r2SCAN+rVV10 gives a shorted capacitor of polar (Pca21) ZrO2 (001) between W(110) electrodes (8 cation planes thick, bcc W strained to fit the film, abrupt single-domain model, polarization counted from cubic fluorite, with 1/2 O added and 1/2 H added for each outermost cation at its top interface, polarized toward the top interface, at the interface that the polarization points toward) (remark: not checked against measurements) an interface distance d from the film's terminal cations to the electrode's first atomic layer of 2.76 Å, an interface-plane rumpling on the electrode side of 0.38 Å, a net Bader charge on the half of the electrode adjacent to the interface of 5.06 e/nm², an average atoms-in-molecules (AIM) charge q(H) of the film's outermost hydrogen of -0.48 e, an average atoms-in-molecules (AIM) charge q(O) of the film's outermost oxygen of -1.26 e and a greatest out-of-plane protrusion of the film's H atoms past its interfacial cation layer of 1.33 Å.
r2SCAN+rVV10 predicts that a shorted capacitor of polar (Pca21) Hf0.5Zr0.5O2 (001) between Mo(110) electrodes (8 cation planes thick, ordered alloy, bcc Mo strained to fit the film, abrupt single-domain model, polarization counted from cubic fluorite, with Nb in place of the metal of the electrode's first plane at its top interface, polarized toward the top interface, at the interface that the polarization points away from) (remark: not checked against measurements) has an interface distance d from the film's terminal cations to the electrode's first atomic layer of 2.77 Å, an interface-plane rumpling on the electrode side of 0.27 Å, a net Bader charge on the half of the electrode adjacent to the interface of 2.97 e/nm², an average atoms-in-molecules (AIM) charge q(O) of the film's outermost oxygen of -1.25 e and a greatest out-of-plane protrusion of the film's O atoms past its interfacial cation layer of 1.47 Å.
r2SCAN+rVV10 predicts that a shorted capacitor of wurtzite GaN (0001) between NbO2-ended SrNbO3(001) electrodes (8 cation planes thick, cubic perovskite SrNbO3 strained to fit the film, single domain, at the interface that the polarization points toward) (remark: not checked against measurements; an interface reacted; the film reconstructed here) has an interface distance d from the film's terminal cations to the electrode's first atomic layer of 3.07 Å, an interface-plane rumpling on the electrode side of 1.18 Å, a net Bader charge on the half of the electrode adjacent to the interface of 1.66 e/nm², an average atoms-in-molecules (AIM) charge q(N) of the film's outermost nitrogen of -1.54 e and a greatest out-of-plane protrusion of the film's N atoms past its interfacial cation layer of 1.39 Å.